First-principles data

## GeO₂, interstitial Ag (Agᵢ) diffusion, rutile, q = +1
RPA+ on r2SCAN's orbitals results
remark: this method missed its lab check
migration barrier along [0 0 1]: 0.17 eV